Crystal, Space group, Theory, Result
hexagonal Ga3Pd2RhSc3, #189, r²SCAN, ε2 at 0.5 eV excluding the intraband (Drude) term 50; ε2 at 0.75 eV excluding the intraband (Drude) term 42; ε2 at 1 eV excluding the intraband (Drude) term 34; ε2 at 1.25 eV excluding the intraband (Drude) term 28; ε2 at 1.5 eV excluding the intraband (Drude) term 21; ε2 at 2 eV excluding the intraband (Drude) term 19
FeNi2AuN, P4/mmm, r²SCAN, ε2 at 3 eV excluding the intraband (Drude) term 12; ε2 at 5 eV excluding the intraband (Drude) term 9.4
tetragonal AgMg2Sn, #123, r²SCAN, ε2 at 3 eV excluding the intraband (Drude) term 9.0; ε2 at 5 eV excluding the intraband (Drude) term 2.3
hexagonal Al3Ir2PdZr3, #189, r²SCAN, ε2 at 3 eV excluding the intraband (Drude) term 14; ε2 at 5 eV excluding the intraband (Drude) term 11
Co3NiAl4, P4/mmm, r²SCAN, ε2 at 3 eV excluding the intraband (Drude) term 9.3; ε2 at 5 eV excluding the intraband (Drude) term 10
monoclinic Cu4Sr3Zn2, #12, r²SCAN, ε2 at 0.5 eV excluding the intraband (Drude) term 99; ε2 at 0.75 eV excluding the intraband (Drude) term 52; ε2 at 1 eV excluding the intraband (Drude) term 32; ε2 at 1.25 eV excluding the intraband (Drude) term 22; ε2 at 1.5 eV excluding the intraband (Drude) term 15; ε2 at 2 eV excluding the intraband (Drude) term 9.2
Ta3Nb3Pd2, C2/m, r²SCAN, ε2 at 3 eV excluding the intraband (Drude) term 14; ε2 at 5 eV excluding the intraband (Drude) term 13
tetragonal GaMgSr, #129, r²SCAN, ε2 at 3 eV excluding the intraband (Drude) term 9.9; ε2 at 5 eV excluding the intraband (Drude) term 3.2
tetragonal IrZr3, #121, r²SCAN, ε2 at 0.5 eV excluding the intraband (Drude) term 103; ε2 at 0.75 eV excluding the intraband (Drude) term 67; ε2 at 1 eV excluding the intraband (Drude) term 54; ε2 at 1.25 eV excluding the intraband (Drude) term 45; ε2 at 1.5 eV excluding the intraband (Drude) term 36; ε2 at 2 eV excluding the intraband (Drude) term 23
hexagonal B4NiTi, #191, r²SCAN, ε2 at 0.5 eV excluding the intraband (Drude) term 72; ε2 at 0.75 eV excluding the intraband (Drude) term 50; ε2 at 1 eV excluding the intraband (Drude) term 37; ε2 at 1.25 eV excluding the intraband (Drude) term 28; ε2 at 1.5 eV excluding the intraband (Drude) term 22; ε2 at 2 eV excluding the intraband (Drude) term 17
tetragonal Ge2Ir2Pr, #129, r²SCAN, ε2 at 0.5 eV excluding the intraband (Drude) term 40; ε2 at 0.75 eV excluding the intraband (Drude) term 30; ε2 at 1 eV excluding the intraband (Drude) term 41; ε2 at 1.25 eV excluding the intraband (Drude) term 27; ε2 at 1.5 eV excluding the intraband (Drude) term 26; ε2 at 2 eV excluding the intraband (Drude) term 18
monoclinic S6Ta2W, #12, r²SCAN+rVV10, ε2 at 3 eV excluding the intraband (Drude) term 4.4; ε2 at 5 eV excluding the intraband (Drude) term 8.1